Si-N bond-breaking reaction in wet etching of silicon nitride (modeled as a SiF3-N(SiH3)2 cluster) by aqueous OH⁻ with N(CH3)4⁺, associative mechanism, 3 additional explicit waters, preformed etchant complex at 1 mol/L
functional: ωB97M-V/C-PCM//B3LYP-D4
remark: this method missed its lab check; the change with temperature is unreliable; ωB97M-V's Si-N barriers are far below those from measured etch rates
common logarithm of the transition-state theory (TST) rate per bond per second with 1 molar pre-associated etchant at 80 °C: -0.3

HF-induced Si–O scission of Si(NH2)3-OSiH3 (SiON cluster model) in water, 3 additional explicit water molecules, 1 M etchant, associative mechanism
functional: PBE0-D3(BJ)/SMD//B3LYP-D4
remark: this method missed its lab check; the change with temperature is unreliable; probably overstates the barrier, as another protonated group would leave first
log₁₀(k_TST/s⁻¹) per bond (80 °C, [etchant] = 1 M): 1.7

aqueous Si-O bond rupture in the Si(NH2)3-OSiH3 cluster model of Si oxynitride with F⁻ as the etching species, 3 additional explicit water molecules, 1 M etchant, associative mechanism
functional: DLPNO-CCSD(T)/CBS//B3LYP-D4 plus ωB97M-V/SMD solvation
remark: this method missed its lab check; the change with temperature is unreliable
log₁₀(k_TST/s⁻¹) per bond (80 °C, [etchant] = 1 M): 0.4

H2SO4-aided aqueous reaction of water with the SiO2 model cluster Si(OSiH3)(OH)2-OSiH3 that breaks the Si–O bond, associative mechanism, 3 additional explicit waters, preformed etchant complex at 1 mol/L
functional: LC-ωPBE-D3(BJ)/SMD//B3LYP-D4
remark: this method missed its lab check; the change with temperature is unreliable
common logarithm of the transition-state theory (TST) rate per bond per second with 1 molar pre-associated etchant at 80 °C: 0.5
common logarithm of the transition-state theory (TST) rate per bond per second with 1 molar pre-associated etchant at 160 °C: 0.9

Si–O bond cleavage in the silicon oxynitride cluster model SiF3-OSi(NH2)3 by HF together with H3O⁺ in aqueous solution, associative mechanism, 3 additional explicit waters, preformed etchant complex at 1 mol/L
functional: ωB97M-V/C-PCM//B3LYP-D4
remark: this method missed its lab check; the change with temperature is unreliable
common logarithm of the transition-state theory (TST) rate per bond per second with 1 molar pre-associated etchant at 80 °C: 6.2

aqueous Ge-Si scission with HF as the etching species (Ge(SiH3)3-SiH3 cluster for SiGe), microsolvated by 3 additional H2O, c(etchant) = 1 mol/L, direct path without an adduct
functional: r2SCAN-D4/SMD//B3LYP-D4
remark: this method missed its lab check; the change with temperature is unreliable; ωB97M-V's barriers for Ge and SiGe are far above those from measured etch rates
log₁₀(k_TST/s⁻¹) per bond (80 °C, [etchant] = 1 M): -17.9

aqueous Si–Si bond cleavage in Si(SiH3)F2-SiH3 (a cluster model of silicon) by H2O with the assistance of HF, 3 additional explicit water molecules, 1 M etchant, associative mechanism
functional: r2SCAN-D4/SMD//B3LYP-D4
remark: this method missed its lab check; the change with temperature is unreliable
log₁₀(k_TST/s⁻¹) per bond (80 °C, [etchant] = 1 M): -2.0

Si-Si bond-breaking attack of OH⁻(aq) on the Si(OH)3-SiH3 cluster model of silicon, 2 additional explicit water molecules, 1 M etchant, associative mechanism
functional: r2SCAN-D4/SMD//B3LYP-D4
remark: this method missed its lab check; the change with temperature is unreliable
log₁₀(k_TST/s⁻¹) per bond (80 °C, [etchant] = 1 M): 5.5

aqueous cleavage of the Si-Si bond of Si(OSiH3)(SiH3)(OH)-SiH3 (a cluster model of silicon with oxygen) by HF2⁻, 3 additional explicit water molecules, 1 M etchant, associative mechanism
functional: PBE0-D3(BJ)/SMD//B3LYP-D4
remark: this method missed its lab check; the change with temperature is unreliable
log₁₀(k_TST/s⁻¹) per bond (80 °C, [etchant] = 1 M): 3.1

aqueous cleavage of the Si-N bond of Si(OH)3-NH2 (a cluster model of silicon nitride) by NH2OH (by its O), 3 additional explicit water molecules, 1 M etchant, associative mechanism
functional: DLPNO-CCSD(T)/CBS//B3LYP-D4 plus ωB97M-V/SMD solvation
remark: this method missed its lab check; the change with temperature is unreliable; ωB97M-V's Si-N barriers are far below those from measured etch rates
log₁₀(k_TST/s⁻¹) per bond (80 °C, [etchant] = 1 M): 2.9

aqueous In(OH)F(H2O)-OIn(OH)2(H2O) + OH⁻ reaction (In–O cleavage, In2O3 cluster model), hydrolytic pathway, 1 M etchant, 3 added explicit waters
functional: LC-ωPBE-D3(BJ)/SMD//B3LYP-D4
remark: this method missed its lab check; the change with temperature is unreliable; the metal has fewer neighbors than in many solids, so may react far more easily than its film; the metal may hold too few waters; ωB97M-V's barriers on metals are below measured ones; forms with a further bridge, which can be much lower, were left out
log₁₀(k_TST/s⁻¹) per bond (80 °C, [etchant] = 1 M): 7.8

aqueous cleavage of the Si-Si bond of SiH(OH)-SiH2 in the ring SiH(OH)(SiH2)4 (a cluster model of amorphous silicon) by HF, 3 additional explicit water molecules, 1 M etchant, associative mechanism
functional: LC-ωPBE-D3(BJ)/SMD//B3LYP-D4
remark: this method missed its lab check; the change with temperature is unreliable
log₁₀(k_TST/s⁻¹) per bond (80 °C, [etchant] = 1 M): -1.5

aq. HO2⁻ oxidation of GeH2(SiH3)-SiH3 (Ge-Si bond, cluster model for SiGe), 3 more waters included explicitly, 1 mol dm⁻³ etchant, oxidation proceeds stepwise
functional: DLPNO-CCSD(T)/CBS//B3LYP-D4 plus ωB97M-V/SMD solvation
remark: this method missed its lab check; the change with temperature is unreliable; ωB97M-V's barriers for Ge and SiGe are far above those from measured etch rates
log₁₀(k_TST/s⁻¹) per bond (80 °C, [etchant] = 1 M): 5.8

Si-H bond cleavage in SiH2(GeH3)-H (a cluster model of SiGe) by F⁻ in aqueous solution, 3 additional explicit water molecules, 1 M etchant, associative mechanism
functional: LC-ωPBE-D3(BJ)/SMD//B3LYP-D4
remark: this method missed its lab check; the change with temperature is unreliable
log₁₀(k_TST/s⁻¹) per bond (80 °C, [etchant] = 1 M): -6.4

aqueous cleavage of the B-O bond of B(OH)2-OPO(OH)2 (a cluster model of borophosphosilicate glass) by F⁻, 3 additional explicit water molecules, 1 M etchant, associative mechanism
functional: LC-ωPBE-D3(BJ)/SMD//B3LYP-D4
remark: this method missed its lab check; the change with temperature is unreliable
log₁₀(k_TST/s⁻¹) per bond (80 °C, [etchant] = 1 M): 7.2

HF-aided aqueous reaction of water with the SiGe model cluster GeH2(SiH3)-SiH3 that breaks the Ge–Si bond, microsolvated by 3 additional H2O, c(etchant) = 1 mol/L, direct path without an adduct
functional: PBE0-D3(BJ)/SMD//B3LYP-D4
remark: this method missed its lab check; the change with temperature is unreliable; ωB97M-V's barriers for Ge and SiGe are far above those from measured etch rates
log₁₀(k_TST/s⁻¹) per bond (80 °C, [etchant] = 1 M): -15.8

neutral aqueous hydrolysis of In(OH)2(H2O)–PH2 (a cluster mimicking InP) at the In–P bond, microsolvated by 2 additional waters, hydrolysis in pure water
functional: ωB97M-V/C-PCM//B3LYP-D4
remark: this method missed its lab check; the change with temperature is unreliable; the metal has fewer neighbors than in many solids, so may react far more easily than its film; the metal may hold too few waters; ωB97M-V's barriers on metals are below measured ones
log10 of the per-bond transition state theory rate in s⁻¹ at 80 °C in pure H2O: -1.7
log10 of the per-bond transition state theory rate in s⁻¹ at 160 °C in pure H2O: -0.5

Ge-Ge bond oxidation by aqueous peracetic acid (Ge cluster model GeH2F-GeH3), 3 more waters included explicitly, 1 mol dm⁻³ etchant, oxidation proceeds stepwise
functional: ωB97M-V/C-PCM//B3LYP-D4
remark: this method missed its lab check; the change with temperature is unreliable; probably too high, as this functional overestimates saddles with a long O-O bond; ωB97M-V's barriers for Ge and SiGe are far above those from measured etch rates
log₁₀(k_TST/s⁻¹) per bond (80 °C, [etchant] = 1 M): -8.5

Si–N bond cleavage in SiH3–NHSiH3 (cluster model of H-rich nitride or polysilazane) by HF with H3O⁺ in aqueous solution, associative mechanism, 3 additional explicit waters, preformed etchant complex at 1 mol/L
functional: ωB97M-V/C-PCM//B3LYP-D4
remark: this method missed its lab check; the change with temperature is unreliable; ωB97M-V's Si-N barriers are far below those from measured etch rates
common logarithm of the transition-state theory (TST) rate per bond per second with 1 molar pre-associated etchant at 80 °C: 8.5

Ge-H oxidation of GeH(GeH3)2-H (Ge cluster model) by H2O2(aq), single-step oxidation in 1 M etchant, 6 extra water molecules treated explicitly
functional: r2SCAN-D4/SMD//B3LYP-D4
remark: this method missed its lab check; the change with temperature is unreliable; B3LYP-D4 and ωB97M-V disagree, so the saddle may be misplaced; ωB97M-V's barriers for Ge and SiGe are far above those from measured etch rates
log₁₀(k_TST/s⁻¹) per bond (80 °C, [etchant] = 1 M): -1.6

the aqueous cleavage of the Si-N bond of Si(NH2)3-NHSiH3 (a cluster model of silicon nitride) by water (helped by ethylenediamine), 3 further explicit waters, etchant at 1 mol/L, associative path
functional: LC-ωPBE-D3(BJ)/SMD//B3LYP-D4
remark: this method missed its lab check; the change with temperature is unreliable; probably overstates the barrier, as another protonated group would leave first; ωB97M-V's Si-N barriers are far below those from measured etch rates
log₁₀(k_TST/s⁻¹) per bond (80 °C, [etchant] = 1 M): 1.5

hydrolytic cleavage of the germanium–oxygen bond of the GeO2 model compound GeCl2(OH)-OGeH3 by H3O⁺ in aqueous acid, 3 additional explicit water molecules, 1 M etchant, associative mechanism
functional: LC-ωPBE-D3(BJ)/SMD//B3LYP-D4
remark: this method missed its lab check; the change with temperature is unreliable
log₁₀(k_TST/s⁻¹) per bond (80 °C, [etchant] = 1 M): 1.8
log₁₀(k_TST/s⁻¹) per bond (160 °C, [etchant] = 1 M): 1.9

aqueous reaction SiF3-NH2 + HF2⁻ (Si–N scission, SiN_x cluster model), 3 additional explicit water molecules, 1 M etchant, associative mechanism
functional: PBE0-D3(BJ)/SMD//B3LYP-D4
remark: this method missed its lab check; the change with temperature is unreliable; another path, with a much lower barrier, may be taken instead; ωB97M-V's Si-N barriers are far below those from measured etch rates
log₁₀(k_TST/s⁻¹) per bond (80 °C, [etchant] = 1 M): 6.0

aqueous-phase Ge–H bond cleavage by H2O in a GeH(GeH3)F–H cluster representing germanium, in neat water with 3 additional explicit waters, associative route
functional: r2SCAN-D4/SMD//B3LYP-D4
remark: this method missed its lab check; the change with temperature is unreliable; ωB97M-V's barriers for Ge and SiGe are far above those from measured etch rates
log10 of the per-bond transition state theory rate in s⁻¹ at 80 °C in pure H2O: -5.5
log10 of the per-bond transition state theory rate in s⁻¹ at 160 °C in pure H2O: -3.7